Computed values

formula; symmetry; theory; remark; result
Ca2 S1 Se1; #123; HSE; -; calculated smallest direct gap 3.201 eV
Mg2 O5 Zn3; #119; GGA-PBEsol; doubtful: two programs disagree under PBEsol; lowest optical phonon at the zone centre (negative if imaginary) 75.69 cm⁻¹
B2 S2 Ti3 Zr1; #156; SevenNet-0 (machine-learned potential); without LO-TO splitting; top optical phonon 522 cm⁻¹
Al4 Cd1 S1 Sb4; #160; GGA-PBEsol; -; volume 28 Å³ per atom